Calculated properties

r2SCAN gives Ti2Ta2Ru5Al (Amm2) (-2% uniaxial strain along [001]) an energy relative to the unstrained cell of 5.825 meV/atom and a uniaxial stress, positive in tension of -6.075 GPa.

PBEsol predicts that ScInN2 (C2/m) (-0.5% biaxial strain in the (001) plane) has an energy relative to the unstrained cell of 0.773 meV/atom and a mean in-plane stress, positive in tension of -1.898 GPa.

PET-MAD-S 1.6 (machine-learned potential) predicts that ordered In0.75Al0.25N (Pm) (-1.5% uniaxial strain along [010]) has an energy relative to the unstrained cell of 1.976 meV/atom and a uniaxial stress, positive in tension of -2.964 GPa.

PBEsol predicts that CSi3 (R3m) (-2.4% biaxial strain in the (0001) plane) (remark: doubtful) has an energy relative to the unstrained cell of 10.15 meV/atom.